r2SCAN on HSE06 geometries predicts that Zr replacing Al paired with a N interstitial in w-aluminum nitride (charge +1, spin 1/2, about C1 symmetry, nucleus: Al with 4 N at 1.79 to 1.86 Å, 1.79 Å from the atom with the most spin) (remark: the isotropic part lacks core polarization) has an isotropic component of the aluminum-27 hyperfine interaction of -15.0 MHz and a ²⁷Al dipolar hyperfine coupling b (A$_{∥}$ = a$_{iso}$ + 2b) of 1.18 MHz.
r2SCAN on HSE06 geometries predicts that Ga on Al's site next to Zr on Al's site in alpha-Al2O3 [R-3c] (charge 0, spin 1/2, about C1 symmetry, nucleus: Al with 6 O at 1.84 to 2.01 Å, 3.5 Å from the atom with the most spin) (remark: this charge is never the stable one; the isotropic part lacks core polarization) has an isotropic component of the aluminum-27 hyperfine interaction of 24.6 MHz and a ²⁷Al dipolar hyperfine coupling b (A$_{∥}$ = a$_{iso}$ + 2b) of 1.39 MHz.